Simulation summary

CoP, film with its surfaces parallel to the (001) planes, with a thickness of about 11 Å; DFT-PBE; average DOS within approximately ±0.2 eV of the Fermi level: 0.407 states/eV per atom